## Ag2P2Si in I-42d, No. 122, neutral silver-site vacancy
r²SCAN results
change in total supercell magnetisation on introducing a vacancy: 0.00 μ_B

## O8Re2Zn in P-3m1, No. 164
rev-vdW-DF2 results
ρ_calc: 5.25 g/cm³
energy above the convex hull of competing phases: -81 meV atom⁻¹
observed: O8Re2Zn (phase not stated): density = 5.46 g/cm³